1. TaN [P-62m], interstitial Ar, most stable site, Ar next to 4 Ta and 6 N: r²SCAN Ar vibrational energy ħω (lowest of three modes, frozen host lattice) 50 meV, second-lowest of the three local vibrational mode energies of Ar (host atoms fixed) 51 meV, highest of the three localised-mode energies of argon (frozen host) 55 meV